Computed values

AlLa2Ru in Cm, No. 8 was studied in r2SCAN meta-GGA, where its unscreened plasma frequency equals 2.17 eV, its root mean square (RMS) electron velocity on the Fermi surface equals 2.55 ×10⁵ m/s, its ρ·λ equals 29.0 ×10⁻¹⁶ Ω m², its ħω_p,min equals 1.80 eV, its highest plasma frequency ωp in any direction equals 2.37 eV and its electrical resistivity times electron mean free path (ρ·λ) for transport along the best axis equals 23.8 ×10⁻¹⁶ Ω m².